Crystal & System & Theory & Remark & Result \\
\hline
o-Hf₀.₅Zr₀.₅O₂(100) on a-SiO₂ & O vacancy (charge -2; 0.4 Å into the orthorhombic Hf0.5Zr0.5O2 from the interface; nearest its centre are Si at 1.0 Å, Zr at 2.1 Å and Hf at 2.2 Å) in a stack & PBEsol on HSE06 geometries & atoms' shifts narrowly missed their lab check; one small model of the interface; the alloy is an ordered stand-in & initial-state Si 2p XPS shift produced by the defect at a single atomic site 1.0 Å from its center -2.73 eV; initial-state Zr 3d XPS shift produced by the defect at a single atomic site 2.1 Å from its center -1.14 eV; initial-state Hf 4f XPS shift produced by the defect at a single atomic site 2.2 Å from its center -1.06 eV; initial-state O 1s XPS shift produced by the defect at a single atomic site 2.3 Å from its center -1.41 eV; initial-state O 1s XPS shift produced by the defect at a single atomic site 2.4 Å from its center -0.43 eV; initial-state contribution to the defect-induced O 1s binding-energy shift ΔEB of an individual atom 2.5 Å from the defect center (algebraically lower of 2 distinct shifts at that distance) -0.80 eV \\
nitrided SiO₂ on Si₀.₇₅Ge₀.₂₅(110) with the in-plane lattice constant of Si & N dangling bond (backed by two Si) (charge 0; spin moment 1 μB; 0.2 Å into the Si0.75Ge0.25 from the interface; nearest its centre are N at 0.0 Å, Si at 1.7 Å and Si at 1.7 Å) in a stack & PBEsol on HSE06 geometries & atoms' shifts narrowly missed their lab check; one small model of the interface; the defect has rebonded away from its first site & initial-state Si 2p XPS shift produced by the defect at a single atomic site 3.9 Å from its center -0.09 eV; initial-state O 1s XPS shift produced by the defect at a single atomic site 3.9 Å from its center -0.31 eV; initial-state Ge 2p XPS shift produced by the defect at a single atomic site 4.0 Å from its center 0.01 eV; initial-state Si 2p XPS shift produced by the defect at a single atomic site 4.0 Å from its center 0.08 eV \\
SiO₂ on (111)-oriented Si & Si vacancy (charge -1; spin moment 1 μB; 0.9 Å into the Si from the interface; nearest its centre are Si at 1.3 Å, Si at 1.9 Å and O at 1.9 Å) in a stack & PBEsol on HSE06 geometries & atoms' shifts narrowly missed their lab check; one small model of the interface; the carrier is trapped on other atoms nearby & initial-state Si 2p XPS shift produced by the defect at a single atomic site 3.3 Å from its center -0.32 eV; initial-state Si 2p XPS shift produced by the defect at a single atomic site 3.5 Å from its center -0.30 eV; initial-state O 1s XPS shift produced by the defect at a single atomic site 3.6 Å from its center -0.41 eV; initial-state Si 2p XPS shift produced by the defect at a single atomic site 3.7 Å from its center -0.26 eV; initial-state contribution to the defect-induced Si 2p binding-energy shift ΔEB of an individual atom 3.8 Å from the defect center (algebraically lower of 2 distinct shifts at that distance) -0.41 eV; defect-induced initial-state Si 2p binding-energy shift averaged over 2 atoms 3.8 Å from the defect center (higher-valued of 2 site types at that distance) -0.23 eV \\
SiO₂/GaN stack with interfaces on the polar GaN faces & O vacancy with added 2 F (charge 0; 0.9 Å into the amorphous SiO2 from the interface at the Ga face (0001) of GaN; nearest its centre are F at 1.1 Å, F at 1.5 Å and Si at 2.0 Å) in a stack & PBEsol on HSE06 geometries & atoms' shifts narrowly missed their lab check; one small model of the interface & initial-state Si 2p XPS shift produced by the defect at a single atomic site 3.6 Å from its center 0.08 eV; initial-state O 1s XPS shift produced by the defect at a single atomic site 3.8 Å from its center -0.11 eV; initial-state N 1s XPS shift produced by the defect at a single atomic site 3.9 Å from its center -0.45 eV; initial-state O 1s XPS shift produced by the defect at a single atomic site 3.9 Å from its center 0.00 eV; initial-state Si 2p XPS shift produced by the defect at a single atomic site 4.4 Å from its center 0.05 eV; initial-state Ga 2p XPS shift produced by the defect at a single atomic site 4.8 Å from its center -0.15 eV \\